baddeleyite (ZrO2), nearest-neighbor Nb_Zr–F_O pair, most favourable atomic arrangement for each defect charge; HSE (remark: not checked against measurements); donor level (1+/0) above E_v 4.13 eV; pressure coefficient of the (+1/0) transition level relative to the valence band maximum 17 meV/GPa; rate of change with pressure of E_C − E_T for the (+1/0) level -21 meV/GPa
zinc-blende ZnS [F-43m], Ru on Zn's site; G₀W₀@r²SCAN + r²SCAN relaxation energies (remark: less sure for a partly filled d or f shell; the host's gap may be too narrow; not converged with the cell's size; not checked against measurements); double donor level (2+/1+) above E_v 0.89 eV
HfZrO4 [Pc], Ta on Hf's site next to interstitial H, net spin 0 μB at charge +2 and 1 μB at charge +1; r²SCAN (remark: one charge is never the lowest (negative U); the pair isn't bound at some charges; this method missed its lab check); double donor level (2+/1+) above E_v 3.74 eV; double donor level (2+/1+) below E_c 0.72 eV
α-quartz SiO2 [P3221], nearest-neighbor V_O–C_O pair, spin-polarized, total moment 1 μB at charge state -1 and 0 μB at charge state -2; HISS (remark: this method missed its lab check); double acceptor level (1-/2-) above E_v 7.14 eV; double acceptor level (1-/2-) below E_c 1.84 eV
hexagonal La2O3 [P-3m1], Mg_La; r²SCAN with HSE06 band edges (remark: r2SCAN misplaces the host's 4f levels; the host's gap may be too narrow; the carriers probably lie mostly on the host's atoms; this method missed its lab check); transition level (1+/1-) above E_v 1.20 eV; transition level (1+/1-) below E_c 4.08 eV
β-Si3N4 [P63/m], B_i; r²SCAN with HSE06 band edges (remark: a lower state may be missing; the guest may have taken a host atom's site; an unsure finite-size correction; the host's gap may be too narrow); transition level (3-/4-) above E_v 4.95 eV; transition level (3-/4-) below E_c 0.81 eV
monoclinic HfO2, nearest-neighbor V_O–N_O pair, first O site 3-coordinate by Hf, mean 2.08 Å, second O site 3-coordinate by Hf, mean 2.08 Å, spin-only moments 0 μB (charge +3) and 1 μB (charge +2), charge +2 in a higher-lying local minimum; r²SCAN (remark: one charge is never the lowest (negative U); this method missed its lab check); triple donor level (3+/2+) above E_v 2.95 eV; triple donor level (3+/2+) below E_c 1.64 eV
ordered inverse spinel Zn2SnO4 [P4122], F_i; G₀W₀@r²SCAN + r²SCAN relaxation energies (remark: a lower state may be missing; the host's gap may be too narrow; the carriers probably lie mostly on the host's atoms; the guest may have taken a host atom's site; not converged with the cell's size; not checked against measurements); double donor level (2+/1+) above E_v 0.77 eV